formula & symmetry & case & theory & result & observed \\
\hline
Ti36F & P-3m1 & no spin & r2SCAN & density 4.60 g/cm³; cohesive energy 4.67 eV/atom; states at Fermi level 0.817 per eV per atom & - \\
Mn8 O48 Sb1 Te8 Y7 & P$\bar{1}$, No. 2 & - & HSE06 & volume 12.4 Å³ per atom & - \\
B1 Cd30 Hg6 O36 & Cm, No. 8 & spin polarization neglected & r2SCAN & density 8.76 g/cm³; cohesive energy 3.04 eV/atom; states at Fermi level 0.064 per eV per atom & - \\
O48 Pb1 Sr7 Ta16 & Cm, No. 8 & - & HSEsol & calculated band gap with spin-orbit coupling 4.17 eV; density 8.01 g/cm³; energy above competing phases 2 meV/atom & - \\
Ag1 La1 S3 Sr1 & C2/m, No. 12 & - & r2SCAN & energy of formation -1.88 eV per atom & - \\
tetragonal AgInS$_2$ & - & - & DD-r2SCANH with spin-orbit coupling & calculated band gap 1.80 eV & band gap 1.9 eV (chalcopyrite, 298 K, low-temperature form) \\
As32 Be15 Pb1 Si16 & I$\bar{4}$, No. 82 & - & r2SCAN & volume 19.4 Å³ per atom & - \\
Cl6 Ta1 Te2 & P$\bar{1}$, No. 2 & - & HSE06 & calculated band gap 1.26 eV & - \\
Be3 P2 & Ia$\bar{3}$, No. 206 & spin polarization neglected & r2SCAN & density 2.23 g/cm³; cohesive energy 3.94 eV/atom & Be3 P2 (Mn2O3 type, Ia-3): density 2.234 g/cm³ \\
Sr2IrAl & R3m & - & r2SCAN & energy of formation -0.49 eV per atom & - \\
CuPdS2 & Pmna & - & r2SCAN & shear modulus 15 GPa; Young's modulus 43 GPa & - \\
In7Ga24AlN32 & P-43m & (110) surface & r2SCAN & surface energy 1.82 J/m² & - \\
Bi2InNbO7 & Pmma & no spin & HSE06 & energy of formation -1.73 eV per atom & - \\
Zr2Fe3Ni4 & C2/m & (001) surface & r2SCAN & work function 4.56 eV & - \\
Zr2Hg3In3 & P4mm & - & r2SCAN+rVV10 & volume 21.3 Å³ per atom & - \\
Ca1 In5 Pd1 & P4/mmm, No. 123 & neutral indium vacancy, In-rich limit & r2SCAN & defect formation energy 0.77 eV & - \\